Simulation summary

At the r²SCAN level, tetragonal La₅YMg₄ (P4/mmm) shows an elastic constant (C11) of 49.0 GPa, an elastic constant (C12) of 24.7 GPa, an elastic constant (C13) of 28.3 GPa, an elastic constant (C33) of 41.1 GPa, an elastic constant (C44) of 33.5 GPa and an elastic constant (C66) of 32.8 GPa.
According to r²SCAN, orthorhombic AgN₃O₄ (Pbca) has an elastic constant (C11) of 22.7 GPa, an elastic constant (C12) of 10.1 GPa, an elastic constant (C13) of 19.2 GPa, an elastic constant (C22) of 36.2 GPa, an elastic constant (C23) of 36.4 GPa and an elastic constant (C33) of 59.5 GPa.
At the r²SCAN level, monoclinic LaY₅P₆ (C2/m) shows an elastic constant (C46) of 16.9 GPa.
According to r²SCAN, hexagonal UOs₃B₂ (P6/mmm) has an elastic constant (C11) of 523 GPa, an elastic constant (C12) of 200 GPa, an elastic constant (C13) of 170 GPa, an elastic constant (C33) of 519 GPa and an elastic constant (C44) of 165 GPa.